{"formula": "OH,H-co-terminated Si(100)-(2×1), one OH and one H per dimer, with same-side placement of every OH in the row", "case": "etch step (*Si)2(*SiH)Si(OH) + HF(g) → (*Si)2(*SiH)SiF + H2O(g) (HF replacing OH), 1.18 nm² slab cell", "xc": "transition-state theory on r2SCAN+rVV10", "remark": "this method missed its lab check on barriers", "log10 of the rate in s⁻¹ at which a free site reacts over the barrier with the gas at 1 Torr, 250 °C": 0.4, "log10 of the rate in s⁻¹ at which a free site reacts over the barrier with the gas at 1 Torr, 600 °C": 1.0, "log10 k (k in s⁻¹) at 25 °C, starting from the adsorbed state": -2.2, "log10 k (k in s⁻¹) at 250 °C, starting from the adsorbed state": 3.9, "log10 k (k in s⁻¹) at 600 °C, starting from the adsorbed state": 7.1}
{"formula": "beta-silicon nitride", "sg": "P63/m", "case": "Ti incorporated on the Si sublattice, charge -1, spin 1/2, about Cs symmetry, nucleus: Si with 4 N at 1.73 to 1.74 Å, 4.58 Å from the atom with the most spin", "xc": "HSE06", "net spin within the atom's Voronoi cell [electrons]": 0.002, "PAW-sphere s spin population of the atom [electrons]": 0.001, "site-projected net spin of p character (PAW sphere) [electrons]": 0.001}
{"formula": "trivalent Si center back-bonded to two Si atoms and one O atom near the Si(001)/Al2O3 interface", "case": "0.6 Å into the Si from interface 1, the upper (001) face of Si against Al2O3, total charge 0, reaction: Si-H + H2O → Si-OH + H2", "xc": "HSE06", "remark": "one path at one site in one model; not checked against measurements", "forward activation energy [eV]": 1.28, "reverse reaction barrier [eV]": 1.21, "ΔE = E_final − E_initial [eV]": 0.07}
{"formula": "wet-etch step in which aqueous HF2⁻ breaks the Ga-O bond of the Ga2O3 cluster model Ga(OH)2(H2O)-OGa(OH)2(H2O)", "case": "1 M etchant, 3 more waters treated explicitly, bond from the metal to the incoming group forms first", "xc": "ωB97M-V/SMD//B3LYP-D4", "remark": "this method missed its lab check; includes the metal's uptake of water; the metal may hold too few waters; forms with a further bridge, which can be much lower, were left out", "E_elec(RC) rel. to isolated reactants [kJ/mol]": -84.2, "electronic energy change from the isolated reactants to the first TS (gallium–fluorine bond formation and hydrogen transfer) [kJ/mol]": -81.5, "electronic energy change from the separated reactants to the first intermediate (metal bearing a new group other than water, bond still intact) [kJ/mol]": -105.6, "electronic energy of the second transition state relative to the separated reactants (Ga-F forms and H transfer) [kJ/mol]": -95.7, "electronic energy change from separated reactants to the second intermediate, in which the metal has gained a ligand other than water and the bond is still intact [kJ/mol]": -137.1, "electronic energy ΔE of the third TS (rupture of the Ga–O bond) measured from the isolated reactants [kJ/mol]": -100.0}
{"formula": "reaction CH3C(O)OOH + Ge(OH)(SiH3)3 → CH3COOH + Ge(OH)(SiH3)2(OSiH3) in aqueous solution", "case": "1 M undissociated species in pure water, implicit solvent only", "xc": "PBE0-D3(BJ)/SMD//B3LYP-D4", "remark": "checked against only a few measurements", "free-energy change ΔG from reactants to products at 25 °C [kJ/mol]": -418.7}
{"formula": "Ge(100)-(2×1), with one H on each dimer atom", "case": "reaction GeH4 → GeH3* + H*, 1.28 nm² cell, gas at 10 Pa", "xc": "transition-state theory on optB88-vdW//r2SCAN+rVV10", "remark": "r2SCAN+rVV10 missed its lab check on sticking probabilities; with estimated vibrations", "log10[k(250 °C)/s⁻¹] for the adsorbed precursor state reacting": -2.7}
{"formula": "zinc-blende SiGe", "case": "Si-site vacancy paired with B incorporated on the Ge sublattice, ordered-alloy cell, N↑ − N↓ equivalent to 0 μB with defect charge +1 and 1 μB with defect charge 0", "xc": "r2SCAN", "remark": "one charge would lose its carrier to a band", "ΔQ (+1/0) [amu^½ Å]": 2.58, "largest atom displacement on changing charge state, +1/0 [Å]": 0.17}
{"formula": "a-In-Ga-O (cation ratio In:Ga = 1:2)", "case": "O atom (bonded to 1 In and 2 Ga at 1.85 to 2.12 Å), defect-free, melt-quenched sample 1", "xc": "LAK on r2SCAN geometries", "remark": "such values missed their lab check; a learned potential made the glass", "electric quadrupole coupling constant C_Q of the O-17 nucleus [MHz]": 4.19}
{"formula": "rock-salt Al0.75Sc0.25N doped with 8.33 at.% Lu (cation basis)", "case": "zero external stress, random alloy modelled by one Al32Sc12Lu4N48 SQS", "xc": "PBEsol", "remark": "not checked against measurements", "lattice parameter a [Å]": 4.239}
{"formula": "Ta3Sb", "sg": "Pm-3n", "case": "structure optimized with r2SCAN", "xc": "r2SCAN", "ρλ at constant λ [×10⁻¹⁶ Ω m²]": 30.5}
{"formula": "product complex of the gas-phase reaction Zr(N(CH3)2)4 + cyclo[NHSiH2NHSiH2] → Zr(cyclo[NSiH2NHSiH2])(N(CH3)2)3 + HN(CH3)2", "case": "singlet; second reactant: a molecular model of a silazane ring of two Si; surface modeled: silicon nitride", "xc": "PW6B95-D3(BJ)//ωB97X-D3(BJ)", "remark": "not checked against measurements; a structure keeps a stray imaginary mode", "enthalpy change from the free reactants at 298 K [kJ/mol]": -99.0}
{"formula": "a bilayer of MoSSe (Se-Mo-S from the bottom) on WSe2 midway between AbA BaB and AbA CbC stacking", "case": "sites lettered from the bottom, anions in capitals, strained to a common lattice", "xc": "HSE06-D3(BJ) on r2SCAN+rVV10 geometries", "remark": "not checked against measurements", "potential step ΔV (upper minus lower vacuum) [mV]": -790.1}
{"formula": "monolayer MoS2 with an adsorbed Al_4 cluster", "case": "putative global minimum, unreacted with the surface", "xc": "PBEsol", "remark": "the same calculation in r2SCAN+rVV10 missed its lab check; the program warned about an electronic state", "binding energy of one atom to the rest of the adsorbed cluster, relative to an isolated adatom (positive if bound) [eV]": 1.45}
{"formula": "NH3 attack on a Si(OSiH3)2F-OSiH3 cluster representing SiO2 with Si–O bond rupture in aqueous medium", "case": "with 3 extra explicit water molecules and 1 M etchant, via an associative route", "xc": "LC-ωPBE-D3(BJ)/SMD//B3LYP-D4", "remark": "this method missed its lab check", "Gibbs energy of activation at 25 °C taken as the largest increase from the reactants or any preceding minimum [kJ/mol]": 73.0, "per-bond log10 TST rate (rate in s⁻¹) for 1 M etchant at T = 25 °C": 0.0}
{"formula": "gas-phase bond cleavage in MoHF3⁻ yielding MoHF2 + F⁻", "xc": "ωB97M-V//ωB97X-D3(BJ)", "remark": "not checked against measurements", "energy of dissociation at 0 K [eV]": 3.33}
{"formula": "the gas-phase protolysis AlH(CH3)2 + HCl → AlH(CH3)Cl + CH4", "xc": "r2SCAN-D4//ωB97X-D3(BJ)", "remark": "the same calculation in ωB97M-V missed its lab check on activation energies", "enthalpy barrier at 298 K with respect to the free reactants on the singlet potential energy surface [kJ/mol]": -21.6}
{"formula": "*CCHO → *CCO + *H over Ir(211)", "xc": "rev-vdW-DF2", "remark": "not checked against measurements", "reaction energy relative to isolated adsorbed species, without coadsorbate interactions [eV]": -0.20}
{"formula": "gas-phase reaction InCl3(PH3) → InCl3 + PH3", "xc": "ωB97M(2)//PBE0-D3(BJ)", "remark": "this method missed its lab check", "bond dissociation enthalpy at 298 K [kJ/mol]": 68.2}
{"formula": "amorphous phase of In-Ga-Zn-O with 1:1:2 cation stoichiometry", "case": "H atom (neighbours In at 1.72 Å (which has 4 O); nearest O at 2.52 and 2.66 Å) at an O vacancy holding one H (charge +1; as H on metal; the missing O was bonded to 2 In and 2 Zn; nearest metals In at 1.9 Å, Zn at 2.5 Å, In at 2.6 Å, Zn at 3.0 Å and Zn at 3.4 Å)", "xc": "HSE06 on r2SCAN geometries", "remark": "such values missed their lab check, which had only other elements; a learned potential made the glass", "²H quadrupole coupling C_Q (eQV_zz/h) [MHz]": 0.060, "asymmetry ηQ of the quadrupole coupling tensor": 0.07}
{"formula": "methylated a-SiO2 slab modeling SiOCH, bearing 2.8 Si-CH3 groups and 1.4 OH groups per nm²", "case": "trimethylaluminium adsorbed, surface cell area 1.45 nm², p = 10 Pa", "xc": "transition-state theory on HSE06-D3(BJ)//r2SCAN+rVV10", "remark": "not checked against measurements; one patch of a glass that a learned potential made; the slab may have a lower form", "common logarithm of the fraction of sites occupied by the intact molecule at equilibrium at 250 °C, disregarding reactions": -4.6}
{"formula": "formation of cyclo[CH(SiH2)CHCHCHCH]* and H* from cyclo[CH(SiH3)CHCHCHCH]* on the CoSi(100) facet with Co/Si termination", "xc": "optB88-vdW//rev-vdW-DF2", "remark": "not checked against measurements", "reaction energy relative to isolated adsorbed species, without coadsorbate interactions [eV]": -0.50}
{"formula": "electron-impact cracking of CFClI gas to CClI⁺ + F + 2e⁻", "xc": "r2SCAN-D4//ωB97X-D3(BJ)", "remark": "not checked against measurements", "0 K thermochemical threshold energy [eV]": 12.81}
{"formula": "H interstitial in 2:3:1 (In:Ga:Zn) amorphous In-Ga-Zn oxide", "case": "model 1 (174 atoms/cell)", "xc": "HSE06", "remark": "a learned potential made the glass; the activation energy is too high, to judge by measurements", "Em (long-range, from the deepest site), q = +1 [eV]": 1.39}
{"formula": "reaction Sc(MeCp)3* → Sc(cyclo[C(CH2)CHCHCHCH])(MeCp)2* + H* on Al/Sc-terminated Al3Sc(111)", "xc": "harmonic transition-state theory on r2SCAN+rVV10//rev-vdW-DF2", "remark": "the same calculation in rev-vdW-DF2 missed its lab check on barriers; a bond is so stretched that an adsorbate may be little more than its pieces", "300 °C reverse rate constant per site at unit coverages, log10(k/s⁻¹)": 0.8}
{"formula": "tetragonal (P42/nmc) HfO2 with N on 3.12% of the anion sites and F on 3.12% of the anion sites", "case": "stress-free, Hf32O60N2F2 cell", "xc": "r2SCAN", "remark": "not checked against measurements; the tetragonal cell is distorted, and is tetragonal only on average", "minimum pseudocubic lattice parameter [Å]": 5.068, "bpc (apc ≤ bpc ≤ cpc) [Å]": 5.097, "length of the longest pseudocubic cell edge [Å]": 5.211}
{"formula": "ZnO (hexagonal, P63mc) with 6.25% Si occupancy on the Zn site (2.6×10²¹ cm⁻³)", "case": "neutral dopants in a periodic supercell, undoped r2SCAN lattice parameters, without SOC", "xc": "LAK on r2SCAN geometries", "remark": "not checked against measurements", "Fermi level relative to the conduction band minimum of the undoped host at the same electron concentration with a jellium background [eV]": 2.400}
{"formula": "clean Rh(111)", "case": "surface Rh atom (bonded to 9 Rh, and to S of the adsorbate; 0.1 Å above the adsorbate-free surface's top heavy atom; one of 2 alike) beside intact adsorbed EtSH, 1.01 nm⁻² coverage", "xc": "r2SCAN+rVV10", "remark": "at best metastable, as a reacted form is lower", "lower end of the Rh–Rh bond-length range [Å]": 2.65, "longest Rh–Rh bond length [Å]": 2.76, "interatomic distance of the Rh-S bond (substrate to adsorbate) [Å]": 2.24}
{"formula": "bare Mo(110) following bromine adsorption, 14.3 × 10¹⁴ cm⁻² Br added", "case": "reaction Br(g) → Br(surface), 0.84 nm² slab cell", "xc": "RPBE//r2SCAN+rVV10", "remark": "r2SCAN+rVV10 missed its lab check; a rebuilt layer, which a real surface needn't reach", "average reaction energy from zero to this coverage [eV]": -2.22}
{"formula": "gaseous CF2Cl2", "case": "name: dichlorodifluoromethane", "xc": "ωB97M-V//ωB97X-D3(BJ)", "IP_vert [eV]": 12.11, "adiabatic IP [eV]": 11.60}
{"formula": "Sn(HO2)(OH)4(H2O)⁻ (aq)", "case": "octahedral, singlet, ligand bound by 1 O, protonated at O; ligand, in any protonation state: peroxide", "xc": "ωB97M-V/SMD//B3LYP-D4 with no outer waters", "IAO partial charge of Sn [e]": 1.92, "IAO fragment charge of the HO2 ligand [e]": -0.70, "IAO charge per coordinated OH group (avg.) [e]": -0.59, "OH2 ligand group charge from intrinsic atomic orbital analysis [e]": 0.13, "q_IAO(most positive H) [e]": 0.431}
{"formula": "amorphous phase of In-Ga-Zn-O with 1:2:1 cation stoichiometry", "case": "Ga atom (with a share of the trapped electrons; neighbours O at 1.84, 1.86 and 1.99 Å; nearest metal Ga at 2.47 Å; 1.64 Å from the defect) at an O vacancy (charge 0; the missing O was bonded to 3 Ga; nearest metals Ga at 1.6 Å, Ga at 1.6 Å, Ga at 2.4 Å, Ga at 3.2 Å and Zn at 3.4 Å)", "xc": "LAK ΔSCF on r2SCAN geometries", "remark": "not checked against measurements; a learned potential made the glass", "EB(Ga 2p) − ⟨EB(Ga 2p, defect-free film)⟩ [eV]": -0.56}
{"formula": "amorphous InGaZnO4 (cooled at 270 K/ps)", "case": "O atom (bonded to 2 In, 1 Ga and 1 Zn at 2.03 to 2.17 Å), defect-free, quenched sample 1", "xc": "LAK on r2SCAN geometries", "remark": "such values missed their lab check; a learned potential made the glass", "electric quadrupole coupling constant C_Q of the O-17 nucleus [MHz]": -0.80}